Relaxed structures from a DFT study of the etch step (*N)2(*NH)SiCl + HF(g) + NH3(g) → (*N)2SiClF + *NH2 + NH3(g) (HF breaking the Si-N back bond (to *NH), with NH3 as the proton's relay) on β-Si3N4(0001) with 6.0 Cl and 6.0 NH per nm²

They can include metastable forms, forms that only their symmetry keeps from distorting, and reference structures, such as a clean host or a free molecule. Many lattices were held, and may come from another functional. Learned potentials proposed many of the starting structures, and made any amorphous part.

A slab (9 Cl, 1 F, 31 H, 61 N and 45 Si atoms), relaxed in r2SCAN+rVV10 with the first 60 atoms held:
147
Lattice="13.1581 0 0 -6.5791 11.3953 0 0 0 25" pbc="T T F"
H 10.907 0.976 6
H 6.859 1.361 6
H 1.971 1.461 6
H 4.328 4.775 6
H 0.28 5.159 6
H 8.55 5.26 6
H -2.251 8.573 6
H 6.859 8.958 6
H 1.971 9.058 6
H 4.546 1.866 6.36
H -0.657 2.727 6.36
H 9.269 3.005 6.359
H -2.033 5.664 6.36
H 5.922 6.525 6.36
H 2.689 6.803 6.359
H 4.546 9.463 6.36
H -0.657 10.323 6.36
H -3.89 10.602 6.359
N 8.772 0 7.197
Si 10.487 0.212 7.197
Si 7.731 1.379 7.197
Si 1.52 2.207 7.197
N -0.203 2.392 7.197
N 4.609 2.426 7.197
N 8.752 2.779 7.197
N 2.193 3.798 7.197
Si 3.908 4.011 7.197
Si 1.152 5.177 7.197
Si 8.099 6.006 7.197
N -1.97 6.225 7.197
N 6.376 6.191 7.197
N 2.173 6.577 7.197
N -4.386 7.597 7.197
Si -2.672 7.809 7.197
Si 7.731 8.975 7.197
Si 1.52 9.804 7.197
N -0.203 9.989 7.197
N 4.609 10.023 7.197
N -4.406 10.375 7.197
N 4.386 0 8.649
N 10.985 1.02 8.649
N 1.97 1.372 8.649
N 6.783 1.406 8.649
Si 5.059 1.591 8.649
Si -1.152 2.42 8.649
Si 9.251 3.586 8.649
N -2.193 3.799 8.649
N 4.406 4.818 8.649
N 0.203 5.205 8.649
N 8.549 5.171 8.649
Si -1.52 5.389 8.649
Si 5.427 6.218 8.649
Si 2.672 7.384 8.649
N 4.386 7.597 8.649
N -2.173 8.617 8.649
N 1.97 8.969 8.649
N 6.782 9.003 8.649
Si 5.059 9.188 8.649
Si -1.152 10.017 8.649
Si -3.908 11.183 8.649
N 8.772 -0.001 10.103
Si 10.489 0.206 10.097
Si 7.736 1.383 10.097
Si 1.51 2.21 10.098
N -0.216 2.386 10.102
N 4.617 2.419 10.096
N 8.755 2.789 10.097
N 2.192 3.798 10.103
Si 3.908 4.004 10.097
Si 1.156 5.182 10.099
Si 8.093 6.006 10.098
N -1.962 6.216 10.098
N 6.366 6.187 10.096
N 2.176 6.587 10.095
N -4.386 7.596 10.104
Si -2.669 7.801 10.097
Si 7.737 8.98 10.095
Si 1.512 9.806 10.097
N -0.216 9.985 10.098
N 4.619 10.017 10.095
N -4.405 10.388 10.097
N 6.784 1.388 11.548
N 4.389 4.825 11.547
N 8.564 5.181 11.55
N -2.194 8.623 11.55
N 1.981 8.977 11.547
N 6.785 8.987 11.547
N 4.383 0.001 11.646
N 10.969 1.021 11.552
N 1.982 1.386 11.55
Si 5.068 1.589 11.556
Si -1.158 2.409 11.569
Si 9.251 3.595 11.557
N -2.191 3.795 11.648
N 0.207 5.19 11.551
Si -1.509 5.383 11.558
Si 5.419 6.211 11.554
Si 2.673 7.394 11.552
N 4.388 7.597 11.638
Si 5.069 9.183 11.552
Si -1.164 10.01 11.555
Si -3.912 11.197 11.555
N -0.143 2.382 12.941
N 4.583 2.485 12.919
N 8.721 2.723 12.921
N 6.437 6.192 12.918
N -2.005 6.275 12.921
N 2.156 6.522 12.915
N -0.149 9.982 12.922
N 4.576 10.069 12.918
N -4.441 10.323 12.92
Si 10.457 0.212 12.988
Si 7.734 1.354 12.988
Si 1.537 2.227 12.993
Si 3.882 4.02 12.988
Si 1.155 5.164 12.999
Si 8.115 6.017 12.992
Si -2.694 7.812 12.99
Si 7.739 8.951 12.981
Si 1.529 9.815 12.986
N 2.191 3.802 13.059
N 8.77 7.595 13.062
N 2.185 11.389 13.051
H 4.577 1.955 13.782
H -0.581 2.66 13.815
H 9.185 2.981 13.784
H -1.972 5.756 13.791
H 5.971 6.418 13.789
H 2.602 6.795 13.782
H 4.537 9.525 13.772
H -0.604 10.252 13.786
H -3.965 10.576 13.777
Cl 10.945 1.089 14.783
Cl 2.101 1.343 14.78
Cl 6.722 1.346 14.791
Cl 4.389 4.897 14.792
Cl 8.618 5.145 14.793
Cl 0.155 5.184 14.786
Cl -2.199 8.695 14.794
Cl 2.042 8.943 14.79
Cl 6.723 8.947 14.796
H 6.673 11.198 16.405
F -0.43 2.768 16.564
H -0.274 1.84 16.857
N -0.059 0.335 17.257
H 5.705 11.338 17.717
H 0.74 0.182 17.862

A slab (9 Cl, 1 F, 31 H, 61 N and 45 Si atoms), relaxed in r2SCAN+rVV10 with the first 60 atoms held:
147
Lattice="13.1581 0 0 -6.5791 11.3953 0 0 0 25" pbc="T T F"
H 10.907 0.976 6
H 6.859 1.361 6
H 1.971 1.461 6
H 4.328 4.775 6
H 0.28 5.159 6
H 8.55 5.26 6
H -2.251 8.573 6
H 6.859 8.958 6
H 1.971 9.058 6
H 4.546 1.866 6.36
H -0.657 2.727 6.36
H 9.269 3.005 6.359
H -2.033 5.664 6.36
H 5.922 6.525 6.36
H 2.689 6.803 6.359
H 4.546 9.463 6.36
H -0.657 10.323 6.36
H -3.89 10.602 6.359
N 8.772 0 7.197
Si 10.487 0.212 7.197
Si 7.731 1.379 7.197
Si 1.52 2.207 7.197
N -0.203 2.392 7.197
N 4.609 2.426 7.197
N 8.752 2.779 7.197
N 2.193 3.798 7.197
Si 3.908 4.011 7.197
Si 1.152 5.177 7.197
Si 8.099 6.006 7.197
N -1.97 6.225 7.197
N 6.376 6.191 7.197
N 2.173 6.577 7.197
N -4.386 7.597 7.197
Si -2.672 7.809 7.197
Si 7.731 8.975 7.197
Si 1.52 9.804 7.197
N -0.203 9.989 7.197
N 4.609 10.023 7.197
N -4.406 10.375 7.197
N 4.386 0 8.649
N 10.985 1.02 8.649
N 1.97 1.372 8.649
N 6.783 1.406 8.649
Si 5.059 1.591 8.649
Si -1.152 2.42 8.649
Si 9.251 3.586 8.649
N -2.193 3.799 8.649
N 4.406 4.818 8.649
N 0.203 5.205 8.649
N 8.549 5.171 8.649
Si -1.52 5.389 8.649
Si 5.427 6.218 8.649
Si 2.672 7.384 8.649
N 4.386 7.597 8.649
N -2.173 8.617 8.649
N 1.97 8.969 8.649
N 6.782 9.003 8.649
Si 5.059 9.188 8.649
Si -1.152 10.017 8.649
Si -3.908 11.183 8.649
N 8.772 -0.001 10.104
Si 10.488 0.205 10.097
Si 7.736 1.383 10.097
Si 1.514 2.209 10.097
N -0.214 2.388 10.096
N 4.618 2.419 10.097
N 8.754 2.789 10.096
N 2.193 3.799 10.105
Si 3.91 4.004 10.098
Si 1.157 5.183 10.096
Si 8.092 6.008 10.097
N -1.961 6.217 10.097
N 6.365 6.186 10.097
N 2.176 6.588 10.097
N -4.386 7.597 10.104
Si -2.669 7.803 10.098
Si 7.735 8.98 10.099
Si 1.513 9.805 10.098
N -0.214 9.985 10.097
N 4.618 10.015 10.098
N -4.404 10.387 10.097
N 10.965 1.029 11.548
N 1.987 1.384 11.547
N 6.785 1.388 11.549
N 4.389 4.824 11.55
N 0.206 5.187 11.549
N 8.561 5.182 11.549
N -2.187 8.622 11.55
N 1.984 8.981 11.55
N 4.387 -0.001 11.643
Si 5.069 1.586 11.555
Si -1.162 2.413 11.553
Si 9.247 3.596 11.555
N -2.194 3.799 11.645
Si -1.512 5.386 11.556
Si 5.42 6.211 11.557
Si 2.671 7.396 11.556
N 4.387 7.597 11.646
N 6.787 8.983 11.55
Si 5.072 9.185 11.559
Si -1.159 10.01 11.556
Si -3.908 11.191 11.557
N -0.14 2.392 12.916
N 4.579 2.478 12.921
N 8.718 2.726 12.92
N 6.437 6.186 12.923
N -1.998 6.279 12.922
N 2.142 6.524 12.921
N -0.141 9.99 12.921
N 4.581 10.08 12.921
N -4.435 10.322 12.92
Si 10.465 0.221 12.99
Si 7.735 1.355 12.99
Si 1.538 2.22 12.987
Si 3.888 4.016 12.991
Si 1.16 5.153 12.984
Si 8.116 6.023 12.989
Si -2.694 7.817 12.991
Si 7.732 8.954 12.998
Si 1.538 9.82 12.992
N 8.773 0.001 13.06
N 2.194 3.797 13.062
N -4.386 7.597 13.058
H 4.583 1.95 13.786
H -0.609 2.619 13.784
H 9.177 2.99 13.784
H -2.018 5.744 13.782
H 5.986 6.481 13.781
H 2.601 6.788 13.785
H 4.627 9.571 13.796
H -0.6 10.247 13.786
H -3.991 10.593 13.79
Cl 10.971 1.099 14.791
Cl 2.036 1.344 14.789
Cl 6.724 1.351 14.793
Cl 4.388 4.894 14.794
Cl 8.631 5.147 14.792
Cl 0.145 5.151 14.796
Cl -2.193 8.695 14.792
Cl 2.046 8.945 14.791
Cl 6.728 8.958 14.792
H 0.37 2.886 16.602
H -0.068 0.847 17.24
F 6.586 11.273 17.17
H -1.092 2.823 17.33
N -0.147 2.455 17.362
H 0.272 2.776 18.228

A slab (9 Cl, 1 F, 31 H, 61 N and 45 Si atoms), relaxed in r2SCAN+rVV10 with the first 60 atoms held:
147
Lattice="13.1581 0 0 -6.5791 11.3953 0 0 0 25" pbc="T T F"
H 10.907 0.976 6
H 6.859 1.361 6
H 1.971 1.461 6
H 4.328 4.775 6
H 0.28 5.159 6
H 8.55 5.26 6
H -2.251 8.573 6
H 6.859 8.958 6
H 1.971 9.058 6
H 4.546 1.866 6.36
H -0.657 2.727 6.36
H 9.269 3.005 6.359
H -2.033 5.664 6.36
H 5.922 6.525 6.36
H 2.689 6.803 6.359
H 4.546 9.463 6.36
H -0.657 10.323 6.36
H -3.89 10.602 6.359
N 8.772 0 7.197
Si 10.487 0.212 7.197
Si 7.731 1.379 7.197
Si 1.52 2.207 7.197
N -0.203 2.392 7.197
N 4.609 2.426 7.197
N 8.752 2.779 7.197
N 2.193 3.798 7.197
Si 3.908 4.011 7.197
Si 1.152 5.177 7.197
Si 8.099 6.006 7.197
N -1.97 6.225 7.197
N 6.376 6.191 7.197
N 2.173 6.577 7.197
N -4.386 7.597 7.197
Si -2.672 7.809 7.197
Si 7.731 8.975 7.197
Si 1.52 9.804 7.197
N -0.203 9.989 7.197
N 4.609 10.023 7.197
N -4.406 10.375 7.197
N 4.386 0 8.649
N 10.985 1.02 8.649
N 1.97 1.372 8.649
N 6.783 1.406 8.649
Si 5.059 1.591 8.649
Si -1.152 2.42 8.649
Si 9.251 3.586 8.649
N -2.193 3.799 8.649
N 4.406 4.818 8.649
N 0.203 5.205 8.649
N 8.549 5.171 8.649
Si -1.52 5.389 8.649
Si 5.427 6.218 8.649
Si 2.672 7.384 8.649
N 4.386 7.597 8.649
N -2.173 8.617 8.649
N 1.97 8.969 8.649
N 6.782 9.003 8.649
Si 5.059 9.188 8.649
Si -1.152 10.017 8.649
Si -3.908 11.183 8.649
N 8.772 -0.001 10.104
Si 10.489 0.207 10.097
Si 7.736 1.383 10.097
Si 1.511 2.209 10.098
N -0.216 2.386 10.101
N 4.617 2.42 10.096
N 8.755 2.789 10.097
N 2.192 3.798 10.103
Si 3.908 4.004 10.097
Si 1.156 5.182 10.099
Si 8.093 6.007 10.098
N -1.962 6.216 10.098
N 6.366 6.186 10.096
N 2.177 6.586 10.095
N -4.386 7.596 10.105
Si -2.669 7.801 10.097
Si 7.737 8.98 10.096
Si 1.512 9.806 10.097
N -0.215 9.985 10.098
N 4.619 10.017 10.096
N -4.404 10.387 10.097
N 1.984 1.385 11.549
N 6.784 1.388 11.547
N 4.389 4.826 11.547
N 8.564 5.181 11.55
N -2.193 8.623 11.55
N 1.981 8.977 11.547
N 6.785 8.985 11.547
N 4.384 0.001 11.646
N 10.968 1.023 11.551
Si 5.069 1.589 11.555
Si -1.157 2.41 11.568
Si 9.251 3.595 11.557
N -2.191 3.796 11.648
N 0.207 5.189 11.551
Si -1.509 5.383 11.558
Si 5.419 6.211 11.554
Si 2.672 7.393 11.553
N 4.388 7.598 11.64
Si 5.069 9.184 11.553
Si -1.163 10.01 11.556
Si -3.911 11.196 11.555
N -0.141 2.381 12.938
N 4.586 2.486 12.918
N 8.72 2.724 12.921
N 6.437 6.191 12.918
N -2.003 6.276 12.922
N 2.152 6.523 12.916
N -0.148 9.982 12.921
N 4.579 10.073 12.919
N -4.441 10.323 12.919
Si 10.458 0.214 12.987
Si 7.734 1.355 12.988
Si 1.539 2.225 12.991
Si 3.883 4.02 12.988
Si 1.155 5.161 12.998
Si 8.115 6.018 12.992
Si -2.694 7.813 12.99
Si 7.738 8.951 12.982
Si 1.531 9.816 12.986
N 2.192 3.8 13.057
N 8.77 7.595 13.062
N 2.186 11.39 13.051
H 4.583 1.957 13.782
H -0.58 2.652 13.814
H 9.181 2.985 13.785
H -1.967 5.758 13.792
H 5.972 6.424 13.788
H 2.603 6.792 13.783
H 4.557 9.535 13.777
H -0.603 10.25 13.786
H -3.977 10.586 13.78
Cl 10.946 1.097 14.781
Cl 2.103 1.343 14.778
Cl 6.723 1.347 14.791
Cl 4.388 4.897 14.792
Cl 8.614 5.146 14.794
Cl 0.153 5.167 14.787
Cl -2.198 8.696 14.794
Cl 2.045 8.945 14.791
Cl 6.726 8.951 14.798
F -0.401 2.708 16.644
H -0.266 1.778 16.934
H 5.767 11.099 16.93
H -5.778 11.279 17.057
N -0.087 0.264 17.366
H 13.008 0.126 18.369
